| Crystal | Space group | Method | Result |
|---|---|---|---|
| Y₆RhBi₂ | P6̄2m | r2SCAN+rVV10 | net spin moment 0.38 Bohr magnetons per atom |
| ScIr2PdB | P4/mmm | DFT-r2SCAN | ε2^inter(3 eV) 22; ε2^inter(5 eV) 9.3 |
| CuMgSnS₄ | Imma | DFT-r2SCAN | Cu 3d contribution to N(EF) in states per eV per Cu atom 1.18; Sn 5s contribution to N(EF) in states per eV per Sn atom 0.007; Sn 5p contribution to N(EF) in states per eV per Sn atom 0.027; S 3p contribution to N(EF) in states per eV per S atom 0.74 |
| Y₃Rh₉Sn₃Ge₂ | P6̄2m | DFT-r2SCAN | C11 257 GPa; C12 101 GPa; C13 124 GPa; C33 255 GPa; C44 76.5 GPa |
| ordered SnTe₀.₇₅Se₀.₂₅ | Cmmm | r2SCAN+rVV10 | ε2^inter(0.5 eV) 12; ε2^inter(0.75 eV) 23; ε2^inter(1 eV) 39; ε2^inter(1.25 eV) 55; ε2^inter(1.5 eV) 61; ε2^inter(2 eV) 51 |
| La2GeP | Cmcm | r2SCAN+rVV10 | interband ε2 averaged over 800–2500 nm 14 |
| CsAg₂ClF₂ | P2₁/m | r2SCAN+rVV10 | formation energy -1.50 eV atom⁻¹ |
| YPd₆Zn₅ | Cmmm | DFT-r2SCAN | worst-axis ρ0λ 21.5 ×10⁻¹⁶ Ω m² |